formula	system	functional	remark	shift of the vacuum level from the unmodified surface, relative to the potential deep in the slab [eV]
initially bare GaN(10-10), after replacing 2 N by 3 O at 3.0 places per nm²	0.99 nm² cell	rev-vdW-DF2//r²SCAN+rVV10	-	1.37
rearranged, otherwise clean β-Si3N4(0001) slab with HF adsorbed at an areal density of 9.3 nm⁻²	surface area of 1.50 nm² per cell	r²SCAN+rVV10	a rebuilt layer, which a real surface needn't reach	-0.93